Formula & Symmetry & Method & Bulk modulus [GPa] \\
\hline
magnesium cadmium zinc selenide (MgCd$_2$ZnSe$_4$) & Amm2, no. 38 & PBEsol & 54 \\